Computed values

3-atom rhenium cluster supported on monolayer SnS2 in the 1T phase, lowest-energy configuration found, surface reaction allowed
functional: PBEsol
remark: the same calculation in r2SCAN+rVV10 missed its lab check; it reacts with the surface, and a lower structure may well be missing
energy per atom relative to the bulk metal: 1.29 eV
E_b = (E_slab + n E_atom − E_cluster/slab)/n: 7.49 eV

perovskite BaTiO3 with 1 Y for Ti and 1 interstitial H in 8 formula units, lowest arrangement found, stress-free, space group P1, pseudocubic axes a ≤ b ≤ c
functional: LDA
remark: not checked against measurements; the cell is polar, so this may be a frozen ferroelectric's response; includes local shifts around the defects
polarization estimated from nominal ionic charges: 21.9 μC cm⁻²

4H-silicon carbide [#186], Ta_C center, 4H, C(k) site, q = +3, off-center Ta (vacancy-interstitial-like), no phonon-carrier scattering, orientational average
functional: PBEsol (partly with r2SCAN force constants) + T-matrix and Boltzmann transport
remark: the same calculation in r2SCAN missed its lab check on dopants that give free carriers; the defect's scattering is probably a little low; from a small supercell, whose images affect the defect strongly
phononic thermal conductivity at room temperature with 1 × 10¹⁷ defects per cubic centimeter: 415 W/mK
lattice thermal conductivity κ_L (300 K, 1e18 defects/cm³): 361 W/mK
κ_lat(300 K) at a defect concentration of 1×10¹⁹ cm⁻³: 228 W/mK
κ_ph (T = 300 K, N_def = 1 × 10²⁰ cm⁻³): 87.3 W/mK

Rh(CH2CHCH2)(CO)2(ads) → Rh(CH2CHCH2)(CO)(ads) + CO(ads) on RhAl(110) (Al/Rh termination, Al precoverage 15.8 nm⁻²), simulation cell of 1.01 nm² in the surface plane
functional: rev-vdW-DF2
remark: this method missed its lab check on clean surfaces' barriers; the surface itself rearranges; it binds differently on the clean surface
difference in gas-referenced transition-state energy between the covered and clean surfaces (covered − clean): 1.19 eV

Mg_4 on clean GaAs(110), adsorption only, no surface reaction
functional: rev-vdW-DF2
remark: the same calculation in r2SCAN+rVV10 missed its lab check; a larger cell may hold a lower, longer shape; the heaped form may be barely stable, or a saddle; the flat form isn't level
E_upright/heaped − E_flat: 1.32 eV

interstitial Ti in amorphous LaAlO3, q = +4, mean over supercells
functional: PBEsol on r2SCAN geometries
remark: not checked against measurements; a learned potential made the glass; a lower path may be missing
energy barrier to migrate 10 Å from the most stable site: 3.75 eV

α-cristobalite SiO2(101) slab bearing 4.9 single silanols (≡Si-OH) per square nanometer of surface, band of the Si-O stretch of OH bonded to Si (mixed with the motion of the slab's own bonds; the lower in wavenumber of 2 such; one mode per cell) at the reacting site after the step O-SiMe3* + HfCl4 → O-HfCl3* + SiMe3Cl (earlier: SiMe3(NMe2) binds at O-H and loses NMe2 as HNMe2), lateral cell size 1.6 nm²
functional: PBEsol
remark: the product may have lower forms
bond length averaged over the stretching bonds: 1.643 Å

2×1 reconstruction of the clean Si(001) surface, reaction NH3(g) → NH2* + H* (dissociative adsorption) at neighbouring atoms of two dimers in one row (bare Si and bare Si), 2.36 nm² slab cell
functional: rev-vdW-DF2//r2SCAN+rVV10
remark: r2SCAN+rVV10 missed its lab check on barriers; a state with two lone dangling bonds may have a lower, spin-polarized form
E_a from the adsorbed state: 0.82 eV
E_TS − E(separated reactants): -0.65 eV
activation energy for the back reaction: 1.09 eV

the gas-phase protolysis SiH3OCH3 + H2 → SiH4 + CH3OH
functional: ωB97M-V//ωB97X-D3(BJ)
Δ_rH(298 K): 75.8 kJ/mol
ΔG_r at 1 bar and 100 °C: 69.7 kJ/mol
ΔG_r at 1 bar and 200 °C: 68.3 kJ/mol
ΔG_r at 1 bar and 300 °C: 67.1 kJ/mol
ΔG_r at 1 bar and 400 °C: 66.2 kJ/mol

monoclinic ZrO2(010) between TiN(001) electrodes with 5.5 more O per nm², O atom (bonded to 1 Ti at 1.95 Å and 2 Zr at 1.99 to 2.49 Å; 2.8 Å from the defect's centre; 2.0 Å into the monoclinic ZrO2(010) from the electrode's outer plane) at F on N's site (in the electrode's outer plane) in a stack
functional: LAK ΔSCF on r2SCAN geometries
remark: atoms' shifts narrowly missed their lab check; one small model of the interface; the shift's zero is unsure by a few tenths of an eV
ΔBE(O 1s) vs. the defect-free m-ZrO2(010) mean at 3–5.5 Å from the metal: -0.84 eV

amorphous Ga2O3 (a-Ga2O3), O atom (bonded to 3 Ga; 3.60 Å from the defect) at interstitial H (charge +1; as a hydroxyl; nearest metals Ga at 2.4 Å, Ga at 2.5 Å, Ga at 2.8 Å, Ga at 3.0 Å and Ga at 3.1 Å)
functional: HSE06 on r2SCAN geometries
remark: such values missed their lab check; a learned potential made the glass; includes a lasting rearrangement of the glass
¹⁷O QCC (C_Q): 4.80 MHz

formation of CHOH* and O* from HCOOH* on the Ir(211) slab with EtCp preadsorbed at a surface density of 1.6 nm⁻², simulation cell of 1.82 nm² in the surface plane
functional: harmonic transition-state theory on rev-vdW-DF2
remark: this method missed its lab check on clean surfaces' barriers; any barrier to entering the layer is left out
log10 of the reactive sticking coefficient at 300 °C, neglecting site blocking by the layer: -0.7